{"compound": "La6As2SbBi3", "space_group": "P-1", "system": "P substituting for Bi (site 2 of 2), 1 in 9", "method": "LDA", "D(E) averaged from about 0.4 eV below to about 0.4 eV above EF [states/eV per atom]": 0.202}